Compound, Theory, Remark, Result
"amorphous cobalt-iron-phosphorus (47 at.% Co, 30 at.% Fe and 23 at.% P)", r2SCAN, a learned potential made the glass, density 7.622 g/cm³; mean coordination 12.0; mean bond length 2.510 Å; formation energy -0.163 eV/atom
"melt-quenched amorphous arsenic-antimony-tellurium (50 at.% As, 18 at.% Sb and 32 at.% Te)", r2SCAN with HSE06's shift, "a learned potential made the glass; this method failed a lab check: Tauc gap, between like materials", computed Tauc gap 0.572 eV
melt-quenched amorphous Si18.7Al13.4Ca5.2O62.7, r2SCAN with HSE06's shift, a learned potential made the glass, computed Tauc gap 6.54 eV; refractive index at 633 nm 1.576
amorphous Ge18Ga11S71, r2SCAN+D3, a learned potential made the glass, formation energy -0.296 eV/atom